cadmium carbodiimide (I-42d) by DFT (r2SCAN) → electron effective mass m* 0.78 m_0
Ta2Nb4Mo3W3 (I4/mmm) by hybrid DFT (HSE06) → speed of sound (shear waves, polycrystal) 2.156 km/s, θD from the mean sound velocity 284.6 K